DFT results

Within HSE06, zinc-blende AlN (-1% uniaxial strain along [111]) is found to have a calculated energy gap of 4.6 eV. Experiment gives unstrained AlN (zincblende, F-43m) a band gap of 5.34 eV.

Within HSE06, Sr2Zn3NiSi4N2 (C222) is found to have a V/N of 16 Å³ per atom.

TiAg2In (No. 216) was studied in SCAN, where its mean density of states in a window of roughly ±0.2 eV centred on E_F equals 0.581 states/eV per atom and its average band velocity magnitude at E_F equals 3.364 10⁵ m/s.

Within HSE03+SOC, ZrW2N3 (R32) (on the lattice of TiW2N3) is found to have a mean density of states in a window of roughly ±0.4 eV centred on E_F of 0.278 states/eV per atom.

Within r2SCAN+SOC, Ta3Nb3As3Sb2P (No. 5) (remark: doubtful: it includes the strain energy of another functional's geometry) is found to have a TaNbAsP–TaNbAsSb mixing energy (Imm2 endmembers as reference) of 39.81 meV atom⁻¹.

Within r2SCAN, ordered Rb2Se0.5Te0.5 (No. 166) is found to have a V/N of 48 Å³ per atom.

Within PBEsol, Y6C3Se2S (No. 12) is found to have a V/N of 19 Å³ per atom.

Ag3PO4 (No. 164) was studied in DD-PBE0, where its calculated energy gap equals 2.4 eV.

La3AsPSe (No. 15) was studied in r2SCAN, where its avg. distance from As to its 6 NNs equals 3.060 angstrom and its avg. distance from P to its 6 NNs equals 3.024 angstrom.

SnSi3C2Ge2 (Pmm2) was studied in SevenNet-0 (machine-learned potential) (remark: doubtful: it relaxed to a cell whose proportions differ from the given one's by over 8%; without LO-TO splitting), where its highest-frequency Γ mode without LO–TO splitting equals 773 cm-1.

Within PBEsol, CuAu-ordered Ga0.5Al0.5As (at 3 GPa) is found to have a V/N of 22 Å³ per atom.

Within HSE06+BSE, Al3InSi2O10 (No. 34) is found to have a n(589 nm) with excitonic effects of 1.733.